DFT results

At the r2SCAN+SOC level, indium incorporated on the titanium sublattice (In_Ti) (15-fold site) in Mn5Si3-type pentatitanium trisilicide (1 out of 20) shows a substitutional energy of 1.89 eV.